First-principles data

## KGa (Pnma)
r²SCAN results
energy width ΔE of the hyperbolic window: 0.82 eV
mean imaginary dielectric constant ε₂ due to interband transitions at wavelengths of 800 to 2500 nm: 4.2

## Ba3CaP2Cl2 (Cm)
r2SCAN + spin-orbit coupling results
valence-band spin-splitting energy: 0.00 meV
SOC-induced conduction-band spin splitting: 0.00 meV

## monoclinic Y₆Ir₂Te₃Se (C2/m, #12)
r2SCAN+rVV10 results
compression modulus: 72 GPa

## MgInSn (P2/m)
r²SCAN results
Re(ε) at 633 nm: -33
imaginary part of the dielectric constant at a wavelength of 633 nm: 15

## trigonal AuIn₂Te₄ (gold indium telluride) (P3m1, #156)
r2SCAN+rVV10 results
absorption cross section per unit volume of a small sphere in water from 400 to 700 nm: 11 μm²/μm³
absorption cross section per unit volume of a small sphere in water from 700 to 1350 nm: 7.5 μm²/μm³

## tetragonal La₂Fe₂Al intermetallic (P4/mbm, #127)
r²SCAN results
plasma frequency: 3.52 eV
root-mean-square Fermi velocity: 3.82 ×10⁵ m/s
resistivity–mean free path product (ρλ): 15.9 ×10⁻¹⁶ Ω m²
smallest principal plasma frequency: 3.21 eV
maximum plasma frequency: 4.06 eV
ρλ product along the best axis: 11.8 ×10⁻¹⁶ Ω m²

## trigonal BaGeWO₆ (P3̄1c, #163)
r²SCAN results
mean Bader atomic volume of barium: 25.6 Å³
mean Bader atomic volume of germanium: 6.2 Å³
mean Bader atomic volume of tungsten: 8.8 Å³
mean Bader atomic volume of oxygen: 15.1 Å³

## monoclinic DyNbO₄ (dysprosium niobate) (C2/c, #15)
r²SCAN results
EFG tensor eigenvalue V_zz for Nb: -9.94 ×10²¹ V/m²
electric field gradient asymmetry η at the niobium nucleus: 0.50
Nb quadrupolar coupling constant C_Q (absolute value): 76.9 MHz
highest NQR transition frequency for Nb: 12.6 MHz